Calculated properties

Task: estimate the HSE06 result for MgZr3N (Pmmm, #47) (at 4 GPa).
Answer: density of states within about 0.2 eV of the Fermi level 0.369 states/eV per atom

Task: estimate the r²SCAN result for Hf4Zr (I4/m, #87) (using the Sc4Zr cell parameters).
Answer: density of states within about 0.2 eV of the Fermi level 1.399 states/eV per atom, Drude plasma energy (mean over directions) 4.359 eV, Drude plasma energy (in the basal plane) 4.512 eV, Drude plasma energy (along c) 4.035 eV, resistivity times mean free path, ρλ (mean over directions) 10.07 10⁻¹⁶ Ω m² and resistivity times mean free path, ρλ (in the basal plane) 9.529 10⁻¹⁶ Ω m²

Q: What does LDA give for CaZnGeH (P4/nmm)?
A: The density of states within about 0.2 eV of the Fermi level is 0.278 states/eV per atom.

Q: What does AM05 give for Nb2Pt (I4/mcm)?
A: The density of states within about 0.2 eV of the Fermi level is 0.947 states/eV per atom.